Relaxed structures from a DFT study of Pd on Al's site in In3AlAs4 (P-43m)

They can include metastable forms and reference structures, such as a clean host or a free molecule. Learned potentials proposed many of the starting structures, and made any amorphous part.

A periodic cell (Al11As48In36Pd, charge +1), relaxed in r2SCAN+rVV10:
96
Lattice="5.9727 11.9455 5.9727 5.9727 5.9727 -11.9455 -5.9727 11.9455 -5.9727" pbc="T T T"
In 2.985 23.886 -14.931
As 1.436 16.476 -13.378
As 4.536 25.333 -13.368
Al -0.013 11.964 -11.944
In 2.993 14.909 -11.945
Al 0.008 17.902 -11.946
In 2.977 20.898 -11.942
Al 5.967 23.897 -11.947
As 4.545 10.478 -10.529
As 1.435 13.358 -10.511
As -1.418 16.473 -10.512
As 4.537 16.48 -10.516
As 1.424 19.337 -10.517
As 7.37 19.368 -10.539
As 4.528 22.473 -10.526
In 5.981 8.907 -8.991
In 0 8.963 -8.959
In 2.994 11.915 -8.963
In 0.017 14.928 -8.951
In 5.965 14.915 -8.969
In 2.981 17.912 -8.961
In 8.915 17.935 -8.979
In 5.944 20.913 -8.966
In 2.969 23.892 -8.963
In 8.954 23.891 -8.96
In 5.965 26.894 -8.975
In -2.979 11.951 -8.946
As 4.552 7.376 -7.411
As 1.439 10.497 -7.396
As 7.399 10.492 -7.421
As -1.408 13.359 -7.393
As 4.539 13.362 -7.41
As 1.429 16.493 -7.387
As 7.384 16.495 -7.41
As 4.53 19.349 -7.404
As 10.486 19.32 -7.388
As 1.414 22.461 -7.402
As 7.372 22.476 -7.414
As 4.526 25.328 -7.413
In 2.98 2.989 -5.964
Al 0.009 5.973 -5.972
In 2.999 8.94 -5.972
In -2.96 8.952 -5.962
Al 0.017 11.928 -5.963
Al 5.965 11.928 -5.994
In -2.965 14.909 -5.965
In 2.983 14.919 -5.976
In 8.94 14.943 -5.979
Al -0.004 17.924 -5.964
Al 5.955 17.918 -5.978
In 2.972 20.906 -5.977
In 8.923 20.908 -5.995
As -4.517 13.291 -4.571
As 7.386 13.369 -4.552
As 4.533 16.488 -4.552
As 10.53 16.522 -4.587
As 7.392 19.343 -4.553
As 1.447 7.377 -4.537
As -1.399 10.494 -4.528
As 4.548 10.508 -4.548
As 1.434 13.364 -4.538
As -1.422 16.486 -4.531
As 1.417 19.369 -4.524
As 4.536 22.457 -4.549
In 2.997 5.944 -2.973
In 0.026 8.927 -2.968
In 5.968 8.949 -2.988
In -2.944 11.919 -2.966
In 2.991 11.935 -2.986
In 0.013 14.926 -2.983
In 5.957 14.928 -2.996
In 2.979 17.919 -2.994
In 8.951 17.918 -2.998
In -0.007 20.941 -2.952
As 1.431 4.505 -1.42
As -1.421 7.376 -1.423
As 4.541 7.396 -1.42
As 1.441 10.506 -1.421
As -1.415 13.381 -1.414
As 4.54 13.371 -1.427
As 1.424 16.498 -1.429
As 7.396 16.478 -1.439
As 4.55 19.335 -1.441
As 1.439 22.496 -1.363
Al 0.006 5.942 0.003
In 2.991 8.949 0.016
Al -0.003 11.92 -0.002
Al 5.969 11.944 0.003
In 2.984 14.936 -0.011
As 1.426 7.386 1.428
As 4.537 10.533 1.447
As 7.396 13.366 1.442
As 4.54 16.489 1.423
As 1.426 19.356 1.424
In 5.95 14.913 2.994
Pd 5.96 11.969 5.956

A periodic cell (Al11As48In36Pd, charge -2, atomic moments summing to 0.7 μB), relaxed in r2SCAN+rVV10:
96
Lattice="5.9727 11.9455 5.9727 5.9727 5.9727 -11.9455 -5.9727 11.9455 -5.9727" pbc="T T T"
As 1.391 19.338 -16.466
In 2.966 17.987 -14.94
In 2.998 23.891 -14.918
As 4.537 13.36 -13.37
As 1.427 16.487 -13.392
As 4.56 19.346 -13.353
In 2.966 14.927 -11.957
Al -0.007 17.9 -11.96
Al 5.968 11.922 -11.939
Al 5.973 17.913 -11.944
In 2.989 20.907 -11.942
As 4.545 10.492 -10.515
As 1.42 13.36 -10.513
As 7.4 13.361 -10.515
As -1.437 16.479 -10.511
As 4.546 16.47 -10.522
As 1.424 19.335 -10.522
As 4.544 22.468 -10.514
In 2.991 11.924 -8.967
In -0.038 14.889 -8.951
In 2.988 17.905 -8.967
In -0.002 20.894 -8.956
In 5.977 20.903 -8.966
In 5.931 26.881 -8.974
In 6.04 8.972 -8.945
In 5.988 14.93 -8.945
In 2.981 23.894 -8.949
As 4.555 7.398 -7.421
As 1.421 10.508 -7.399
As 7.402 10.553 -7.358
As -1.476 13.354 -7.381
As 4.542 13.363 -7.4
As 1.425 16.455 -7.424
As 7.431 16.486 -7.409
As 4.556 19.33 -7.408
As 10.521 19.32 -7.37
As 1.425 22.454 -7.393
As 7.374 22.482 -7.403
As 4.532 25.314 -7.379
In 2.985 8.932 -5.988
Pd -5.927 11.945 -5.998
Al -0.029 11.925 -5.97
In 2.986 14.919 -5.97
Al 0.017 17.894 -5.996
Al 6.004 17.903 -5.978
In 3.009 20.9 -5.976
In 8.972 20.904 -6.046
Al 5.953 23.884 -5.967
Al 5.964 11.951 -5.941
In -3.018 14.91 -5.891
In 8.989 14.94 -5.938
As 4.558 16.477 -4.552
As 10.589 16.493 -4.608
As 1.451 19.308 -4.593
As 7.435 19.341 -4.563
As 1.424 7.394 -4.538
As -1.465 10.512 -4.541
As 4.529 10.502 -4.541
As 1.416 13.361 -4.545
As 7.392 13.376 -4.531
As -1.411 16.503 -4.548
As 4.543 22.461 -4.531
In 2.966 5.949 -2.97
In -0.027 8.959 -2.996
In 2.978 11.94 -2.977
In -0.003 14.934 -2.981
In 5.983 14.935 -2.965
In 3.003 17.915 -2.998
In 9.025 17.875 -3.047
In 0.057 20.871 -3.008
In 5.991 20.882 -3.01
In 2.922 23.817 -2.93
As 1.417 4.512 -1.416
As 4.54 7.388 -1.427
As 1.421 10.499 -1.425
As 4.546 13.364 -1.419
As 1.434 16.496 -1.433
As 7.433 16.494 -1.436
As 4.584 19.319 -1.443
As -1.421 19.351 -1.435
As 1.376 22.391 -1.398
In 2.989 20.885 -0.059
In 2.997 8.959 0.018
Al 5.97 11.93 0.029
In 2.986 14.935 0.002
In 8.934 14.909 0.022
Al 0.003 17.928 -0.001
Al 5.995 17.903 -0.015
As 1.414 13.371 1.407
As 4.548 16.506 1.409
As 1.431 19.354 1.425
As 4.543 10.509 1.455
As 7.384 13.362 1.468
In 3.006 12.015 2.999
In 5.894 14.913 3.012
In 2.971 17.917 2.973

A periodic cell (Al11As48In36Pd, atomic moments summing to 0.6 μB), relaxed in r2SCAN+rVV10:
96
Lattice="5.9727 11.9455 5.9727 5.9727 5.9727 -11.9455 -5.9727 11.9455 -5.9727" pbc="T T T"
As 1.425 16.474 -13.389
As 4.542 25.315 -13.37
In 2.987 14.919 -11.955
Al 0.001 17.904 -11.956
In 2.984 20.888 -11.95
Al 5.969 23.883 -11.946
As 4.545 10.504 -10.52
As 1.429 13.363 -10.52
As -1.427 16.478 -10.522
As 4.543 16.473 -10.518
As 1.426 19.33 -10.521
As 7.394 19.336 -10.52
As 4.537 22.452 -10.52
In 5.985 8.939 -8.975
In 2.989 11.933 -8.961
In -0.004 14.917 -8.962
In 5.98 14.922 -8.958
In 2.984 17.903 -8.963
In 0.001 20.89 -8.962
In 5.965 20.893 -8.964
In 2.976 23.872 -8.957
In 8.951 23.882 -8.962
In 5.948 26.86 -8.962
In 8.969 17.925 -8.941
As 4.548 7.384 -7.415
As 1.431 10.504 -7.403
As 7.402 10.506 -7.401
As -1.431 13.357 -7.401
As 4.545 13.365 -7.404
As 1.426 16.475 -7.403
As 7.409 16.482 -7.397
As 4.542 19.332 -7.404
As 10.522 19.356 -7.381
As 1.419 22.449 -7.395
As 7.382 22.463 -7.408
As 4.527 25.301 -7.393
In 2.991 8.94 -5.983
Al -0.001 11.931 -5.974
Al 5.965 11.931 -5.977
In -2.988 14.915 -5.967
In 2.984 14.917 -5.974
In 8.96 14.921 -5.953
Al -0.001 17.907 -5.979
Al 5.976 17.91 -5.975
In 2.984 20.891 -5.977
In 8.949 20.909 -5.984
Al 5.963 23.887 -5.966
As -4.568 13.345 -4.58
As 4.545 16.476 -4.55
As 10.542 16.487 -4.567
As 1.431 7.39 -4.547
As -1.433 10.5 -4.55
As 4.543 10.5 -4.548
As 1.429 13.357 -4.544
As 7.389 13.354 -4.539
As -1.424 16.481 -4.543
As 1.43 19.329 -4.549
As 7.414 19.331 -4.549
As 4.546 22.444 -4.547
In 2.99 5.96 -2.987
In 0 8.945 -2.986
In -3.002 11.936 -3.009
In 2.988 11.929 -2.987
In -0.002 14.915 -2.988
In 5.965 14.919 -2.984
In -2.983 17.906 -2.984
In 2.984 17.898 -2.992
In 8.971 17.884 -2.999
In 0.019 20.893 -2.974
In 5.981 20.89 -2.991
In 2.978 23.856 -2.97
As 1.432 4.53 -1.432
As -1.427 7.384 -1.431
As 4.543 7.393 -1.426
As 1.432 10.5 -1.426
As -1.432 13.357 -1.433
As 4.541 13.358 -1.423
As 1.422 16.478 -1.43
As 7.399 16.475 -1.428
As 4.554 19.323 -1.445
As 1.421 22.452 -1.398
Al 0.004 5.957 -0.002
In 2.993 8.95 0.013
Al -0.002 11.923 -0.003
Al 5.97 11.937 0.012
In 2.98 14.919 -0.002
In 8.947 14.917 0.011
Al 5.977 17.911 -0.003
In 2.992 20.882 -0.017
As 1.43 7.388 1.43
As 4.547 10.511 1.449
As 7.396 13.358 1.449
As 4.536 16.49 1.414
As 1.424 19.342 1.424
In 5.952 14.93 2.988
Pd 5.961 11.936 5.948

A periodic cell (Al11As48In36Pd, charge +2, atomic moments summing to 0.6 μB), relaxed in r2SCAN+rVV10:
96
Lattice="5.9727 11.9455 5.9727 5.9727 5.9727 -11.9455 -5.9727 11.9455 -5.9727" pbc="T T T"
In 2.987 11.965 -14.925
In 0.006 14.943 -14.927
As 1.431 16.492 -13.367
As 4.553 19.363 -13.363
As 4.545 25.337 -13.367
Pd 5.97 5.977 -11.943
In 2.972 8.971 -11.938
Al 0.003 11.962 -11.938
In 2.996 14.93 -11.936
Al 0.005 17.922 -11.939
In 2.984 20.907 -11.935
Al 5.97 23.895 -11.944
As 4.548 10.51 -10.521
As 1.431 13.379 -10.509
As 7.4 13.382 -10.516
As -1.425 16.494 -10.51
As 4.541 16.499 -10.509
As 1.426 19.35 -10.513
As 7.39 19.369 -10.522
As 4.539 22.475 -10.515
As 7.396 25.333 -10.52
In 5.962 8.952 -8.963
In 2.988 11.947 -8.955
In -2.972 11.973 -8.964
In 5.965 14.929 -8.965
In 0.012 14.951 -8.953
In 2.98 17.927 -8.956
In 8.939 17.919 -8.969
In 5.956 20.913 -8.956
In 2.976 23.892 -8.959
In 2.969 5.999 -8.947
In 0.001 8.977 -8.949
As 4.546 7.4 -7.398
As 1.435 10.52 -7.397
As 7.415 10.511 -7.411
As -1.419 13.376 -7.396
As 4.543 13.379 -7.403
As 1.431 16.502 -7.387
As 7.392 16.502 -7.4
As 10.527 19.32 -7.372
As 4.537 19.352 -7.398
As 1.42 22.465 -7.4
As 7.394 22.472 -7.412
As 4.532 25.324 -7.403
In 2.99 3.003 -5.964
Al 0.006 5.984 -5.961
In -2.971 8.964 -5.956
In 2.993 8.974 -5.964
Al 0.01 11.949 -5.966
Al 5.969 11.944 -5.989
In -2.977 14.933 -5.982
In 2.983 14.933 -5.972
In 8.946 14.941 -5.985
Al -0.013 17.924 -5.971
Al 5.96 17.925 -5.969
In 2.976 20.908 -5.98
As -4.554 13.327 -4.566
As 10.531 16.528 -4.561
As 1.438 7.404 -4.54
As -1.414 10.518 -4.538
As 4.554 10.527 -4.542
As 1.432 13.378 -4.543
As 7.398 13.376 -4.543
As -1.431 16.49 -4.527
As 4.54 16.493 -4.547
As 1.426 19.356 -4.533
As 7.394 19.354 -4.544
As 4.537 22.457 -4.549
In 0.001 2.992 -2.983
In 2.992 5.975 -2.982
In 0.014 8.955 -2.972
In 5.97 8.96 -2.988
In -2.965 11.931 -2.969
In 2.99 11.953 -2.991
In 0.011 14.934 -2.985
In 5.96 14.934 -2.993
In 2.984 17.919 -2.99
In -0.012 20.923 -2.981
As 1.426 4.536 -1.42
As -1.422 7.404 -1.421
As 4.542 7.407 -1.425
As 1.439 10.525 -1.426
As 4.544 13.377 -1.429
As 1.427 16.501 -1.427
As 7.393 16.482 -1.43
As 4.544 19.346 -1.434
As 1.423 22.502 -1.391
Al 0.004 5.973 0.005
In 2.984 8.958 0.001
Al 0.001 11.935 0.002
Al 5.973 11.951 -0.004
In 2.986 14.939 -0.011
As 4.543 10.532 1.434
As 7.397 13.378 1.434
As 4.531 16.494 1.431
In 2.982 5.986 2.983

A periodic cell (Al5As24In18Pd, atomic moments summing to 0.7 μB), relaxed in r2SCAN+rVV10 with forces of up to 0.24 eV/Å left:
48
Lattice="-5.9727 -5.9727 5.9727 -5.9727 5.9727 5.9727 -5.9727 0 -11.9455" pbc="T T T"
As -7.412 -1.41 -10.393
In -9.006 0.004 -8.899
As -7.462 1.452 -7.359
In -9.05 -3.044 -5.966
Al -6.029 -0.003 -5.956
In -9.033 3.027 -5.954
As -4.581 1.439 -4.561
As -10.613 -4.612 -4.504
As -7.467 -1.46 -4.545
As -10.557 1.443 -4.518
In -12.016 -2.991 -2.967
In -5.992 -2.974 -2.984
In -8.991 -0.009 -2.988
In -2.987 0.016 -3.035
In -5.988 2.994 -2.986
In -11.979 2.954 -2.91
As -4.53 -1.411 -1.455
As -10.567 -1.422 -1.426
As -13.442 1.392 -1.403
As -7.421 1.431 -1.447
As -10.552 4.532 -1.381
In -8.994 -2.975 -0.013
Al -11.997 -0.008 0.034
Al -5.966 0.021 -0.032
Pd -0.104 -0.018 0.011
In -8.969 2.971 0.012
As -7.423 -1.389 1.38
As -10.544 1.429 1.438
As -4.522 1.428 1.409
As -7.397 4.551 1.404
As -13.42 -1.43 1.46
In -5.995 -2.947 2.917
In -14.98 -0.023 3.024
In -8.966 0.012 2.984
In -5.96 2.998 2.955
As -7.393 -4.52 4.466
As -10.526 -1.415 4.531
As -13.406 1.444 4.54
As -7.4 1.458 4.529
As -4.604 -1.443 4.564
In -8.948 -2.999 5.923
Al -11.948 0.024 5.955
Al -6.003 0.016 5.983
In -8.914 3.046 5.97
As -7.425 -1.436 7.381
As -10.51 1.463 7.376
In -8.991 -0.019 8.922
As -10.551 -1.38 10.51

A periodic cell (Al5As24In18Pd, charge +3), relaxed in HSE06:
48
Lattice="-5.9727 -5.9727 5.9727 -5.9727 5.9727 5.9727 -5.9727 0 -11.9455" pbc="T T T"
As -7.414 1.434 -7.405
In -8.935 -2.982 -6.021
Al -5.992 -0.012 -5.961
In -8.965 2.977 -5.923
As -10.547 -4.615 -4.591
As -4.549 1.429 -4.552
As -7.421 -1.449 -4.538
As -10.516 1.41 -4.549
In -11.991 -2.989 -2.991
In -3.041 -0.069 -3.023
In -8.945 -0.007 -2.979
In -11.874 2.98 -2.987
In -5.982 2.964 -2.99
As -10.502 -1.46 -1.461
As -13.383 1.431 -1.458
As -4.58 -1.431 -1.425
As -7.401 1.423 -1.431
As -10.522 4.555 -1.421
In -8.968 -3.007 -0.014
Al -11.935 -0.014 -0.038
Al -6.003 -0.008 0.018
Pd -0.024 -0.015 0.003
In -8.967 2.959 -0.011
As -7.435 -1.456 1.435
As -13.355 -1.434 1.406
As -1.429 -1.4 1.406
As -10.531 1.422 1.411
As -4.559 1.435 1.446
As -7.411 4.553 1.405
In -5.951 -2.979 2.963
In -14.89 -0.073 3.002
In -8.989 -0.007 2.958
In -3.023 0.038 3.014
In -11.95 2.967 2.969
In -6.058 2.985 2.976
As -10.513 -1.451 4.516
As -4.558 -1.456 4.545
As -13.385 1.429 4.527
As -7.423 1.412 4.533
As -7.384 -4.611 4.568
Al -11.943 -0.016 5.939
In -8.971 2.979 5.91
In -8.998 -2.985 6.002
Al -5.985 -0.003 5.966
As -7.413 -1.451 7.389
As -10.532 1.432 7.392
In -8.946 0.042 8.913
As -10.556 -1.373 10.552

A periodic cell (Al5As24In18Pd, charge +2, net moment 1 μB), relaxed in HSE06:
48
Lattice="-5.9727 -5.9727 5.9727 -5.9727 5.9727 5.9727 -5.9727 0 -11.9455" pbc="T T T"
As -7.407 1.44 -7.405
In -8.933 -2.991 -6.019
Al -5.981 0.003 -5.963
In -8.935 3.003 -5.944
As -10.535 -4.616 -4.612
As -10.508 1.454 -4.553
As -7.422 -1.437 -4.547
As -4.536 1.44 -4.54
In -14.859 0.032 -3.054
In -11.964 -3.015 -3.01
In -5.98 -2.988 -3
In -3.027 -0.05 -2.999
In -8.954 0.009 -2.988
In -11.897 3.037 -3.016
In -5.964 2.985 -2.977
As -10.506 -1.453 -1.463
As -13.355 1.457 -1.473
As -4.582 -1.421 -1.421
As -16.426 -1.338 -1.434
As -7.399 1.429 -1.428
As -10.511 4.563 -1.422
In -8.96 -2.984 -0.004
Al -11.927 0.009 -0.033
Al -5.996 0.007 0.033
In -8.959 2.975 -0.003
As -13.337 -1.422 1.417
As -1.501 -1.338 1.444
As -10.516 1.43 1.427
As -7.406 4.565 1.421
As -7.414 -1.457 1.462
As -4.57 1.457 1.469
In -5.953 -3.015 3.006
In -14.891 -0.054 2.994
In -8.964 0.008 2.985
In -6.018 3.036 3.01
In -3.061 0.039 3.052
As -10.501 -1.432 4.544
As -13.385 1.44 4.532
As -7.41 1.455 4.549
As -7.393 -4.613 4.616
As -4.573 -1.452 4.571
In -8.979 3.007 5.939
In -8.99 -2.989 6.012
Al -11.94 0.006 5.959
Al -5.975 0.023 5.973
Pd -5.978 5.898 5.974
As -7.377 -1.451 7.374
As -10.511 1.439 7.408

A periodic cell (Al5As24In18Pd, charge +1), relaxed in HSE06:
48
Lattice="-5.9727 -5.9727 5.9727 -5.9727 5.9727 5.9727 -5.9727 0 -11.9455" pbc="T T T"
As -7.417 1.439 -7.403
In -8.951 -3.029 -6.016
Al -5.983 0.007 -5.964
In -8.932 3.04 -5.978
As -10.554 -4.665 -4.66
As -7.437 -1.442 -4.563
As -10.512 1.495 -4.561
As -4.531 1.438 -4.53
In -14.796 0.018 -3.109
In -11.952 -3.064 -3.046
In -5.988 -2.98 -3.003
In -8.971 0.019 -3.007
In -3.012 -0.04 -2.977
In -11.935 3.088 -3.041
As -10.517 -1.465 -1.484
As -16.336 -1.281 -1.5
As -13.337 1.466 -1.495
As -4.59 -1.419 -1.424
As -7.404 1.426 -1.432
As -10.511 4.564 -1.423
In -8.961 -2.974 -0.002
Al -11.926 0.013 -0.043
Al -5.997 0.009 0.042
In -8.959 2.979 -0.003
As -13.331 -1.417 1.42
As -10.512 1.426 1.431
As -7.409 4.566 1.423
As -7.404 -1.469 1.485
As -1.585 -1.271 1.503
As -4.588 1.468 1.487
In -5.962 -3.063 3.041
In -11.93 -2.978 3
In -14.908 -0.045 2.976
In -8.95 0.018 3.005
In -5.984 3.086 3.034
In -3.125 0.031 3.107
As -13.392 1.44 4.526
As -4.607 -1.465 4.606
As -10.488 -1.436 4.561
As -7.408 1.496 4.558
As -7.37 -4.66 4.661
In -8.971 -3.026 6.007
Al -11.939 0.012 5.964
Al -5.975 0.049 5.973
In -8.98 3.045 5.976
Pd -5.974 5.739 5.969
As -7.339 -1.468 7.337
As -10.498 1.438 7.406

A periodic cell (Al5As24In18Pd, net moment 1 μB), relaxed in HSE06:
48
Lattice="-5.9727 -5.9727 5.9727 -5.9727 5.9727 5.9727 -5.9727 0 -11.9455" pbc="T T T"
As -7.442 1.453 -7.391
In -8.988 -3.075 -5.977
Al -6.009 0.008 -5.975
In -8.959 3.08 -5.985
As -10.546 -4.699 -4.583
As -7.451 -1.449 -4.571
As -4.564 1.449 -4.56
As -10.528 1.507 -4.564
In -14.798 0 -3.113
In -11.929 -3.074 -3.031
In -5.987 -2.971 -3.002
In -8.981 0.027 -3.022
In -3.023 -0.002 -3.02
In -11.95 3.086 -3.008
As -10.522 -1.446 -1.479
As -16.372 -1.288 -1.532
As -13.343 1.449 -1.477
As -4.577 -1.404 -1.442
As -7.407 1.423 -1.44
As -10.509 4.568 -1.405
In -8.962 -2.96 -0.002
Al -11.93 0.008 -0.026
Al -5.994 0.004 0.026
In -8.959 2.977 -0.002
As -13.343 -1.403 1.441
As -10.511 1.425 1.438
As -7.412 4.57 1.404
As -7.401 -1.451 1.479
As -1.548 -1.278 1.534
As -4.582 1.45 1.469
In -5.986 -3.074 3.028
In -11.932 -2.97 3
In -14.897 -0.003 3.019
In -8.94 0.027 3.019
In -5.97 3.084 3.001
In -3.123 0.013 3.109
As -7.375 -4.699 4.584
As -4.612 -1.483 4.611
As -10.473 -1.445 4.57
As -13.359 1.451 4.558
As -7.392 1.507 4.562
In -8.932 -3.075 5.967
Al -11.914 0.012 5.974
Al -5.975 0.039 5.973
In -8.954 3.084 5.984
Pd -5.973 5.74 5.972
As -7.334 -1.487 7.331
As -10.474 1.452 7.392

A periodic cell (Al5As24In18Pd, charge -1, net moment 2 μB), relaxed in HSE06:
48
Lattice="-5.9727 -5.9727 5.9727 -5.9727 5.9727 5.9727 -5.9727 0 -11.9455" pbc="T T T"
As -7.398 1.42 -7.418
In -8.973 -3.017 -5.962
Al -5.966 0.006 -5.983
In -8.945 3.011 -6.025
As -10.551 -4.595 -4.6
As -7.414 -1.421 -4.557
As -10.519 1.485 -4.553
As -4.536 1.44 -4.541
In -11.922 -3.024 -3.022
In -5.983 -2.969 -2.988
In -14.862 -0.027 -3.047
In -8.977 0.022 -3.009
In -2.973 0.024 -2.966
In -11.991 3.034 -3.004
As -16.393 -1.377 -1.493
As -10.523 -1.425 -1.446
As -4.546 -1.426 -1.434
As -13.37 1.433 -1.442
As -7.404 1.435 -1.441
As -10.508 4.546 -1.439
In -8.961 -2.964 -0.002
Al -11.95 0.008 -0.001
Al -5.973 0.005 0.001
In -8.959 2.99 -0.002
As -13.375 -1.426 1.432
As -7.399 -1.428 1.447
As -10.514 1.436 1.439
As -4.551 1.432 1.436
As -7.412 4.546 1.439
As -1.524 -1.37 1.491
In -11.937 -2.969 2.986
In -5.995 -3.025 3.021
In -14.947 0.022 2.963
In -8.944 0.022 3.007
In -3.058 -0.023 3.045
In -5.925 3.032 2.999
As -13.386 1.44 4.539
As -7.373 -4.592 4.601
As -10.511 -1.417 4.555
As -4.587 -1.449 4.587
As -7.399 1.485 4.55
In -8.95 -3.014 5.955
Al -11.957 0.01 5.984
Al -5.975 0.03 5.973
In -8.971 3.014 6.02
Pd -5.973 5.821 5.968
As -7.361 -1.452 7.356
As -10.519 1.422 7.417

A periodic cell (Al5As24In18Pd, charge -2, net moment 1 μB), relaxed in HSE06:
48
Lattice="-5.9727 -5.9727 5.9727 -5.9727 5.9727 5.9727 -5.9727 0 -11.9455" pbc="T T T"
As -7.409 -1.326 -10.489
As -10.553 -1.479 -7.351
As -7.429 1.43 -7.42
Pd -11.937 -5.939 -5.968
Al -11.939 0.012 -5.964
Al -5.989 0.016 -6.006
In -8.972 3.047 -6.038
In -8.983 -3.049 -5.911
As -13.322 -1.48 -4.58
As -7.404 -1.415 -4.553
As -4.576 1.466 -4.587
As -10.476 -4.624 -4.485
As -10.521 1.491 -4.55
In -11.884 -3.037 -2.998
In -5.971 -2.952 -2.97
In -14.865 -0.073 -3.013
In -8.976 0.028 -3.014
In -3.018 0.049 -3.039
In -12.01 3.041 -2.998
As -10.523 -1.396 -1.427
As -4.521 -1.412 -1.434
As -16.463 -1.332 -1.443
As -13.369 1.428 -1.426
As -7.4 1.443 -1.446
As -10.504 4.542 -1.426
In -8.955 -2.934 0.008
Al -11.948 0.023 0.026
Al -5.958 0.018 -0.008
In -8.951 2.992 0.007
As -13.383 -1.413 1.449
As -7.383 -1.401 1.446
As -4.533 1.425 1.436
As -7.398 4.541 1.443
As -10.503 1.445 1.462
In -11.933 -2.951 2.987
In -6.015 -3.041 3.014
In -3.038 -0.07 3.026
In -8.928 0.028 3.028
In -5.888 3.038 3.008
In -14.885 0.049 3.053
As -7.432 -4.624 4.505
As -10.503 -1.41 4.569
As -13.331 1.468 4.605
As -7.38 1.49 4.563
In -8.924 -3.044 5.921
Al -11.918 0.02 6.024
In -8.926 3.051 6.047
As -10.47 1.434 7.433

A periodic cell (Al5As24In18Pd, charge -3), relaxed in HSE06:
48
Lattice="-5.9727 -5.9727 5.9727 -5.9727 5.9727 5.9727 -5.9727 0 -11.9455" pbc="T T T"
As -7.381 1.402 -7.452
As -10.524 -1.436 -7.38
As -10.551 4.559 -7.357
In -8.962 2.979 -6.077
Pd -11.928 -5.943 -5.967
Al -11.939 0 -5.964
Al -5.947 0.022 -6.011
In -8.979 -2.985 -5.887
As -13.352 -1.438 -4.551
As -4.543 1.457 -4.563
As -13.319 4.563 -4.579
As -10.529 -4.546 -4.547
As -7.365 -1.382 -4.537
As -10.518 1.467 -4.54
In -11.868 -2.986 -2.998
In -5.963 -2.945 -2.952
In -8.97 0.028 -2.999
In -2.948 0.088 -2.968
In -12.054 2.979 -2.983
In -14.945 -0.107 -2.941
As -10.51 4.53 -1.457
As -10.525 -1.368 -1.394
As -4.487 -1.426 -1.421
As -13.412 1.408 -1.382
As -7.395 1.456 -1.442
In -8.953 -2.933 0.008
Al -5.934 0.023 -0.031
In -8.954 3.013 0.005
Al -11.973 0.025 0.051
As -13.418 -1.428 1.437
As -7.382 -1.369 1.412
As -4.489 1.408 1.395
As -10.512 1.459 1.459
As -7.396 4.526 1.472
In -6.033 -2.986 3.013
In -11.944 -2.946 2.97
In -2.959 -0.111 2.95
In -8.939 0.028 3.014
In -14.954 0.088 2.982
In -5.851 2.977 2.996
As -7.366 -4.552 4.563
As -10.54 -1.384 4.555
As -13.362 1.457 4.582
As -7.386 1.467 4.554
In -8.919 -2.988 5.895
Al -11.959 0.02 6.029
In -8.938 2.982 6.088
As -10.522 1.406 7.463

A periodic cell (Al5As24In18Pd, charge -1), relaxed in HSE06:
48
Lattice="-5.9727 -5.9727 5.9727 -5.9727 5.9727 5.9727 -5.9727 0 -11.9455" pbc="T T T"
As -7.477 -1.239 -10.439
As -7.479 1.453 -7.401
Al -6.035 0.006 -6.007
In -8.988 3.108 -6.008
In -9.001 -3.114 -5.943
As -7.453 -1.452 -4.575
As -10.534 1.51 -4.567
As -4.607 1.462 -4.609
As -10.465 -4.735 -4.482
In -14.796 -0.034 -3.091
In -3.075 0.012 -3.095
In -11.905 -3.103 -3.022
In -5.988 -2.967 -2.997
In -8.992 0.023 -3.034
In -11.978 3.097 -3.019
As -10.53 -1.438 -1.473
As -4.563 -1.404 -1.454
As -13.339 1.445 -1.472
As -7.413 1.421 -1.455
As -10.506 4.553 -1.405
In -8.964 -2.947 -0.002
Al -11.933 0.01 -0.009
Al -5.989 0.005 0.01
In -8.959 2.967 -0.002
As -7.412 4.553 1.404
As -13.357 -1.405 1.453
As -7.393 -1.442 1.472
As -10.504 1.423 1.455
As -4.582 1.445 1.464
In -6.012 -3.103 3.019
In -11.931 -2.966 2.995
In -8.928 0.022 3.032
In -5.938 3.095 3.012
In -14.844 0.011 3.092
In -3.126 -0.025 3.088
As -7.456 -4.734 4.481
As -4.615 -1.522 4.611
As -10.472 -1.448 4.575
As -13.316 1.465 4.608
As -7.384 1.511 4.564
In -8.921 -3.111 5.933
Al -11.889 0.011 6.006
Al -5.975 0.018 5.972
In -8.927 3.111 6.004
Pd -5.974 5.923 5.972
As -7.331 -1.524 7.331
As -10.437 1.455 7.401
As -10.444 -1.245 10.441

A periodic cell (Al5As24In18Pd, charge +1, net moment 2 μB), relaxed in HSE06:
48
Lattice="-5.9727 -5.9727 5.9727 -5.9727 5.9727 5.9727 -5.9727 0 -11.9455" pbc="T T T"
As -7.438 1.448 -7.397
In -8.96 -3.034 -5.988
Al -6.006 0.002 -5.978
In -8.969 3.045 -5.961
As -7.43 -1.445 -4.555
As -4.571 1.447 -4.572
As -10.52 1.462 -4.559
As -10.499 -4.643 -4.526
In -11.945 -3.031 -2.998
In -5.977 -2.983 -2.998
In -14.862 0.007 -3.045
In -8.964 0.014 -3.005
In -3.049 -0.022 -3.047
In -11.914 3.041 -3.002
As -10.511 -1.439 -1.46
As -13.351 1.443 -1.462
As -4.57 -1.412 -1.435
As -7.403 1.424 -1.437
As -10.511 4.563 -1.408
In -8.961 -2.974 -0.004
Al -11.928 0.004 -0.017
Al -5.994 0.002 0.018
Pd -0.007 -0.004 0.005
In -8.959 2.97 -0.003
As -13.348 -1.413 1.432
As -10.512 1.425 1.436
As -7.408 4.563 1.407
As -7.409 -1.444 1.458
As -1.456 -1.329 1.453
As -4.571 1.444 1.458
In -11.94 -2.982 2.994
In -5.972 -3.032 2.992
In -14.868 -0.025 3.041
In -8.953 0.012 3.002
In -3.059 0.013 3.043
In -6.002 3.041 2.995
As -7.424 -4.642 4.528
As -4.578 -1.474 4.574
As -10.492 -1.441 4.553
As -13.35 1.449 4.566
As -7.397 1.462 4.556
In -8.96 -3.033 5.98
Al -11.916 0.005 5.975
Al -5.975 0.01 5.974
In -8.948 3.045 5.954
As -7.372 -1.473 7.371
As -10.48 1.446 7.398
As -10.502 -1.326 10.502
